DFT results

| Crystal | Space group | System | observed | Method | Remark | Result |
|---|---|---|---|---|---|---|
| trigonal Ge₃STe₅ | P3m1, no. 156 | - | - | rVV10 | - | energy of formation 0.02 eV/atom |
| tetragonal InGaAl₂N₄ | I4̄2m, no. 121 | (001) biaxial strain, ε = -2.4% | - | mBEEF | - | energy relative to the unstrained cell 12.07 meV/atom; mean in-plane stress, positive in tension -5.842 GPa |
| rhombohedral ZnAl₂SnO₆ | R3, no. 146 | - | - | r²SCAN+D3(BJ)-ATM | - | lowest optical phonon at the zone centre (negative if imaginary) 144.1 cm⁻¹; mean electronic relative permittivity 3.686; long-wavelength refractive index (mean over directions) 1.920; birefringence (extraordinary less ordinary index) -0.050 |
| orthorhombic GeSi₅C₂ | Amm2, no. 38 | - | - | HSE06 | without LO-TO splitting | top optical phonon 654 cm-1 |
| trigonal Ba₂SrCaTa₂O₉ | P3̄m1, no. 164 | - | - | PBEsol | - | energy of formation -3.12 eV/atom |
| orthorhombic V₅Al | Cmmm, no. 65 | under 10 GPa pressure | - | rMS-RPBEl | - | density of states within about 0.2 eV of the Fermi level 0.983 states/eV per atom |
| Sn2PbGeSe2Te2 | Pm | -0.8% biaxial strain in the (001) plane | - | r²SCAN+rVV10 | - | lattice constant a 4.636 Å; lattice constant b 4.213 Å; lattice constant c 11.83 Å; density 6.689 g/cm³; mean distance to the nearest neighbour 2.757 Å; shortest distance from Te to its first shell of neighbours 2.714 Å |
| Hf2GaC | P63/mmc | - | - | r²SCAN+SOC | - | energy of formation -0.87 eV/atom |
| monoclinic Li₂MgGeSe₂S₂ | C2, no. 5 | - | - | PBEsol | doubtful | mean electron mass 0.71 m_e |
| KBC | P63/mmc | - | - | r2SCAN | - | energy of formation 0.12 eV/atom |
| tetragonal Be₂CdPbSe₄ | I4̄, no. 82 | - | - | HISS | - | calculated smallest direct gap 2.456 eV; hole mass (harmonic mean over directions) 0.487 m_e; elastic constant C11 95.73 GPa; elastic constant C12 50.57 GPa; elastic constant C13 49.82 GPa; elastic constant C33 52.88 GPa |
| rhombohedral Zr₃Si₃N₈ | R3̄m, no. 166 | - | - | PBEsol | - | calculated smallest direct gap 1.476 eV |
| tetragonal Pd₂CuGa | P4/mmm, no. 123 | - | - | PBEsol | - | bulk modulus 181 GPa |
| tetragonal TaNb₇ | P4/mmm, no. 123 | - | - | LDA | - | calculated band gap 0.00 eV |
| tetragonal CaNiN | P4₂/mmc, no. 131 | - | - | SOGGA | - | lowest optical phonon at the zone centre (negative if imaginary) 121.3 cm⁻¹ |
| hexagonal AlB₂ | P6/mmm, no. 191 | - | a = 3.01, c = 3.25 Å (C32), density 3.19 g/cm³ (hexagonal, X-ray) | r2SCAN | - | lattice constant a 2.994 Å; lattice constant c 3.259 Å; density 3.190 g/cm³; mean distance to the nearest neighbour 1.944 Å; mean distance from Al to its 12 nearest neighbours 2.376 Å |